With vdW-DF3-opt2, we obtain for substitutional nitrogen on the boron site (N_B) (site 1 of 3) in Ta3W3B4 (space group Cm) (site fraction 1/12) a DOS within ~0.4 eV of E_F of 0.348 states/eV per atom.
With DFT-r2SCAN, we obtain for Fe6CoNi5Pt2 (space group Amm2) a DOS within ~0.4 eV of E_F of 0.739 states/eV per atom, a spin polarisation near the Fermi level of -62.94 % and a largest local magnetic moment (spin contribution) of 3.154 μB.
With DFT-r2SCAN, we obtain for substitutional silver on the palladium site (Ag_Pd) (site 2 of 3) in PtPd5 (space group P-6m2) (site fraction 1/45) a DOS within ~0.4 eV of E_F of 1.741 states/eV per atom.
Calculations on W3Mo (space group Fm-3m) with MS-B86bl (remark: doubtful) yield a DOS within ~0.4 eV of E_F of 0.555 states/eV per atom.
Calculations on substitutional hafnium on the scandium site (Hf_Sc) (8-fold site) in Sc5Si3 (space group P6_3/mcm) (site fraction 1/30) with HISS yield a DOS within ~0.4 eV of E_F of 0.412 states/eV per atom.
Calculations on Mn3Fe3Sn2 (space group Pm) with OFR2 yield a DOS within ~0.4 eV of E_F of 0.788 states/eV per atom, a spin polarisation near the Fermi level of 13.89 % and a largest local magnetic moment (spin contribution) of 2.200 μB.
With DFT-PBEsol, we obtain for substitutional strontium on the uranium site (Sr_U) in UReB3 (space group P6_3/mmc) (site fraction 1/6) a DOS within ~0.4 eV of E_F of 0.522 states/eV per atom.
Calculations on TaPd6Zn (space group P4/mmm) with r²SCAN+SOC yield a DOS within ~0.4 eV of E_F of 0.429 states/eV per atom.